Task: estimate the DD-r2SCAN result for substitutional In adjacent to substitutional B in diamond cubic silicon (Fd-3m) (total spin moment of 0 μB in the 0 charge state and 1 μB in the -1 charge state) (remark: the spin is unsure).
Answer: ΔQ (0/-1) 1.42 amu^½ Å and maximum atomic displacement between charge states 0 and -1 0.11 angstrom